First-principles data

formula; case; method; remark; result
a-InGaZnO4 functionalized with OH at 6.9 groups/nm²; "Cl atom (bonded to Si; one of 2 alike) of intact adsorbed Si2Cl6, coverage 0.86 × 10¹⁴ cm⁻²"; r2SCAN+rVV10; "one small patch, and a learned potential made the glass; the surface is metastable, as it has a lower form; at best metastable, as a reacted form is lower; a bond of the surface opens"; "bond length Cl-Si 2.05 Å; height above the adsorbate-free surface's top heavy atom 3.4 Å"
pristine ruthenium (0001) substrate; "Cl atom (bonded to Si; one of 4 alike) of intact adsorbed Si2Cl6, coverage 0.99 × 10¹⁴ cm⁻²"; r2SCAN+rVV10; at best metastable, as a reacted form is lower; "bond length Cl-Si 2.03 Å; height above the adsorbate-free surface's top heavy atom 5.5 Å"
clean Si(100)-p(2×2) surface with asymmetric dimers; Cl atom (bonded to Si of the surface) of the adsorbed product of the step SiMe3Cl → SiMe3* + Cl*, coverage 0.85 × 10¹⁴ cm⁻²; r2SCAN+rVV10; the product may have lower forms; "bond length Cl-Si (to the surface) 2.09 Å; height above the adsorbate-free surface's top heavy atom 1.6 Å"
amorphous SiO2 with 4.1 OH per nm²; "Cl atom (in Cl2HSi; bonded to Si; one of 2 alike) of the adsorbed product of the step O-H* + SiHCl3 → O-SiHCl2* + HCl, coverage 0.69 per nm²"; r2SCAN+rVV10; "one small patch, and a learned potential made the glass; the surface is metastable, as it has a lower form; the product may have lower forms"; "bond length Cl-Si 2.03 Å; height above the adsorbate-free surface's top heavy atom 1.7 Å"